Crystal & Symmetry & System & Method & Remark & Isotropic hyperfine parameter a(⁶⁹Ga) [MHz] & Dipolar hyperfine coupling T(⁶⁹Ga) (A∥ = A_iso + 2T) [MHz] \\
\hline
wurtzite GaN & P6₃mc, No. 186 & Sc replacing Ga adjacent to a F interstitial defect, charge 0, spin 1/2, about Cs symmetry, nucleus: Ga with 4 N at 1.95 Å, 1.95 Å from the atom with the most spin, mean of 2 alike & DD-PBE0 on HSE06 geometries & this charge is never the stable one; the isotropic part lacks core polarization & -72.2 & -1.73 \\
beta-Ga2O3 & C2/m & Ca on Ga's site next to Hf on Ga's site, charge +1, spin 1/2, on the Ga site with 6 O at a mean 2.00 Å and the Ga site with 6 O at a mean 2.00 Å, about C1 symmetry, nucleus: Ga with 4 O at 1.80 to 1.91 Å, 1.91 Å from the atom with the most spin & HSE06 & the isotropic part lacks core polarization & -73.2 & 1.84 \\